{"formula": "GaCo2Ge", "sg": "Fm-3m, No. 225", "xc": "DFT-PBEsol", "incompressibility [GPa]": 192}
{"formula": "CaLa2Zn3", "sg": "P4/mmm", "xc": "PET-MAD-S 1.6 (machine-learned potential)", "incompressibility [GPa]": 40}
{"formula": "ordered ZrRhAs0.5P0.5", "sg": "P-4m2, No. 115", "xc": "optB88-vdW", "incompressibility [GPa]": 152}
{"formula": "V3S2", "sg": "I4/mmm, No. 139", "xc": "r2SCAN+D3(BJ)", "incompressibility [GPa]": 86}
{"formula": "ordered Hf0.8Zr0.2", "sg": "I4/m, No. 87", "xc": "SevenNet-l3i5 (machine-learned potential)", "incompressibility [GPa]": 104}
{"formula": "Ag7Cu", "sg": "Fmmm", "xc": "DFT-PBEsol", "incompressibility [GPa]": 123}
{"formula": "Mo2B3", "sg": "Imm2, No. 44", "xc": "PET-OMat-S (machine-learned potential)", "incompressibility [GPa]": 297}
{"formula": "ordered BaMg1.5Cd0.5Ge2", "sg": "C222, No. 21", "xc": "DFT-PBEsol", "incompressibility [GPa]": 49}
{"formula": "Co2Mn", "sg": "Fd-3m, No. 227", "xc": "SevenNet-0 (machine-learned potential)", "incompressibility [GPa]": 117}
{"formula": "AuAgRu4Y6", "sg": "I4/mmm, No. 139", "xc": "PET-OMAD-S (machine-learned potential)", "incompressibility [GPa]": 97}
{"formula": "CaScCu2Ge2", "sg": "P-3m1", "xc": "HSE12", "incompressibility [GPa]": 74}
{"formula": "Zn2AuCaSi", "sg": "I4mm, No. 107", "xc": "DFT-PBEsol", "incompressibility [GPa]": 85}
{"formula": "Zn3MgCd2S2Se4", "sg": "P1, No. 1", "xc": "DFT-PBEsol", "incompressibility [GPa]": 61}
{"formula": "Ru2WTa2", "sg": "I4mm, No. 107", "xc": "PET-OMat-S (machine-learned potential)", "remark": "doubtful: the cell is unstable against strain in DFT", "incompressibility [GPa]": 237}
{"formula": "Cr5Mo", "sg": "C2/m, No. 12", "xc": "PET-OMat-S (machine-learned potential)", "incompressibility [GPa]": 211}
{"formula": "AgHg2GaTe4", "sg": "I-42m", "xc": "BEEF-vdW", "incompressibility [GPa]": 32}